TiAuZn (P4mm); r2SCAN+rVV10; computed band gap E_g: 0.00 eV
ordered CGe0.5Si3.5 (R3m); r2SCAN+rVV10 (remark: doubtful: it includes the strain energy of another functional's geometry); E_f: 0.30 eV per atom